DFT results

formula  theory  remark  migration barrier of the pair of substitutional Si and a vacancy on Al sites (along [1-10]) [eV]  migration barrier of the pair of substitutional Si and a vacancy on Al sites (along [33-2]) [eV]  migration barrier of the Si interstitial or interstitialcy (along [1-10]) [eV]  migration barrier of the Si interstitial or interstitialcy (along [33-2]) [eV]
Si diffusion along the Σ11 (113)[1-10] symmetric tilt grain boundary in fcc Al  PBEsol  the same calculation in r2SCAN missed its lab check  0.29  0.62  0.61  0.78